r2SCAN+rVV10 gives the reaction O-[C5H10F3Si]* + MoCl5 → O-MoCl4* + [C5H10F3Si]Cl at a full inhibitor layer of (dimethylamino)dimethyl(3,3,3-trifluoropropyl)silane (bound by SiMe2(C2H4CF3)(NMe2) + H* → SiC5H10F3* + C2H7N; 2.1 per nm²), less one molecule per cell, on amorphous SiO2 with 4.1×10¹⁴ OH/cm² (1.45 nm² supercell) (remark: one patch of a glass that a learned potential made; the slab has a lower form) a Bader charge of the reacting O atom at the transition state of -1.55 e, a Bader charge of the reacting Si atom at the transition state of 2.93 e, a Bader charge of the reacting Mo atom at the transition state of 2.15 e and a Bader charge of the reacting Cl atom at the transition state of -0.55 e.